With DD-PBE0 on HSE06 geometries, we obtain for In on the P site in zincblende InP (spin-1/2 center with charge -1, near-Cs symmetry) a summed spin population Σρ(In) of 0.62 electrons and a summed spin population Σρ(P) of 0.38 electrons.
Calculations on an ordered monolayer of the thiol C8H18S (R-SH → RS* + ½ H2, R = octyl) on pristine (101̄0) facet of Ru (packing density 4.36 molecules/nm², 1 per supercell) with r²SCAN+rVV10 on rev-vdW-DF2 geometries (remark: this kind of calculation missed its lab check; such changes were mostly too negative) yield a ΔWF upon coating of -1.01 eV.
With transition-state theory on HSE06-D3(BJ)//r²SCAN+rVV10 with a ωB97M-V cluster correction, we obtain for the reaction O-H* + O-GaMe2* → (O)2GaMe* + CH4 (later ligand exchange; following O-H* + GaMe3 → O-GaMe2* + CH4; the grafted Ga is bonded to one O and one OH of the surface) on Si(100)-(2×1), with one OH and one H on each dimer, and every OH on the same side of the row (1.18 nm² cell) (remark: r2SCAN+rVV10 missed its lab check on barriers) a log₁₀(k/s⁻¹) for barrier crossing at 100 °C of -3.2, a log₁₀(k/s⁻¹) for barrier crossing at 200 °C of 0.1, a log₁₀(k/s⁻¹) for barrier crossing at 300 °C of 2.3 and a log₁₀(k/s⁻¹) for barrier crossing at 400 °C of 3.8.
Calculations on a surface Hf atom (bonded to 4 F and 4 O; 2.2 Å below the adsorbate-free surface's top heavy atom) beside intact adsorbed PH3 on monoclinic HfO₂ (1̄11) surface after fluorination (18.3 × 10¹⁴ F atoms/cm²) (areal coverage of 0.76 per square nanometer) with HSE06 ΔSCF on r²SCAN+rVV10 geometries (remark: its lab check passed, but had no case like this; the surface is metastable, as it has a lower form; its calibration, in a metal, may not carry over; a bond of the surface opens; less sure for a transition metal in a compound) yield a Hf 4f7/2 core ionization energy (relative to the vacuum level of the surface with no adsorbate, calibrated using one experimental peak) of 24.93 eV.
With r2SCAN, we obtain for an O atom (bonded to 1 Ga and 3 Zn; to 1 Ga and 2 Zn without the defect; 3.88 Å from the defect) at an O vacancy holding two H (charge +2; as one H on metal and a hydroxyl; the missing O was bonded to 1 Ga and 3 Zn; nearest metals Ga at 1.7 Å, Zn at 2.3 Å, Zn at 2.8 Å, Zn at 3.0 Å and Zn at 3.4 Å) in non-crystalline Ga-Zn oxide of metal composition Ga:Zn = 1:2 (remark: not checked against measurements; a learned potential made the glass; without the cell's charged background, about 0.2 eV higher per unit of positive charge; with the core hole its sign may differ) an initial-state chemical shift of the O 1s binding energy from its mean in the defect-free film of -0.21 eV and a change in the atom's initial-state O 1s binding energy on introducing the defect of 0.35 eV.
With r²SCAN+rVV10, we obtain for the etch step CH3F(g) → CH3 (near the surface, with no covalent bond to it) + F (on 2 Mo) (CH3F breaking its C-F bond) on monolayer MoS2, with one top S in 16 missing (1.40 nm² cell) a change in surface-normal dipole per cell at the TS vs. the pre-reaction surface (outward positive) of 0.30 e Å and a change Δp in the outward component of the cell's electric dipole moment from the starting surface to the final state with products adsorbed of 0.00 e Å.
With HSE06 on r²SCAN geometries, we obtain for a Zn atom (bonded to 5 O; to 4 O without the defect; 3.01 Å from the defect) at interstitial H (charge -1; as a hydroxyl; nearest metals Zn at 2.4 Å, Ga at 2.4 Å, Zn at 2.5 Å, Zn at 2.6 Å and Ga at 2.6 Å) in a-InGaZnO (In:Ga:Zn = 1:3:6) (remark: such values missed their lab check; a learned potential made the glass; metals trap two of the electrons, and in HSE06 such forms are almost never as stable as charge +1; includes a lasting rearrangement of the glass) a nuclear quadrupole coupling constant C_Q of ⁶⁷Zn of -8.1 MHz.
Calculations on a C atom (bonded to 3 H and O; one of 2 alike) of intact adsorbed SiMe2(OMe)2 on pristine copper (111) substrate (areal coverage of 1.14 per square nanometer) with r²SCAN on r²SCAN+rVV10 geometries yield a Bader effective charge of carbon in the ground state of 0.43 e.
Calculations on gaseous MgH(OiPr) (name: hydrido(isopropoxo)magnesium) with binary-encounter-Bethe (BEB) theory on Hartree-Fock orbitals with an ωB97M-V threshold (remark: this method missed its lab check) yield a maximum total ionisation cross section by electron impact of 12.9 Å².
With TASK on r²SCAN+rVV10 geometries, we obtain for 2H-MoS₂ (P63/mmc) with a substitutional Ge_S density of 7.7×10²⁰ cm⁻³ (2.08% of the S sublattice) (layered bulk crystal, periodic neutral dopants, pristine r2SCAN+rVV10 cell, no SOC) (remark: not checked against measurements; one dopant per cell can't show mixed charge states) a host-band free-carrier count per dopant of 0.00.
With r²SCAN with semicore states, we obtain for an O atom (bonded to 1 In and 3 Zn at 1.96 to 2.21 Å) in amorphous InGaZnO4 (cooled at 3 K/ps) (defect-free, quenched sample 6) (remark: such values missed their lab check; a learned potential made the glass) a C_Q (e²qQ/h) of ¹⁷O of 3.49 MHz.
Calculations on the gas-phase ion-pair formation e⁻ + BCl2(hmds) → BCl2⁻ + hmds⁺ (rearranged) + e⁻ (hmds: bis(trimethylsilyl)amido) with B2GP-PLYP-D3(BJ)//ωB97X-D3(BJ) (remark: not checked against measurements) yield a thermochemical threshold at 0 K of 9.97 eV.